First-principles data

crystal, case, method, "calculated Eg of the thin slab before reaction, surface states included [eV]", "energy of the highest occupied state of the initial slab, referenced to vacuum [eV]", lowest unoccupied level of the slab relative to the vacuum level before reaction [eV], "calculated gap between the highest occupied and lowest unoccupied levels of the thin slab with adsorbed products, including surface states [eV]"
(101) face of low cristobalite (SiO2) bearing 4.9 F atoms per nm², "etch step (*O)2SiF2 + CF3(g) → (*O)SiF2(CF3) + *O• (CF3• breaking the Si-O back bond, from the Si side; once the site has reacted with 1 HF), 1.63 nm² surface cell", HSE06-D3(BJ)//r2SCAN+rVV10, 8.18, -10.20, -2.02, 3.53